## CdInAsS (R3m), +1.5% uniaxial strain along [0001]
r2SCAN-L results
calculated energy band gap: 0.3 eV

## Hg2Zn4S3Se3 (P3m1), +1% uniaxial strain along [0001]
DD-r2SCANH results
calculated energy band gap: 1.7 eV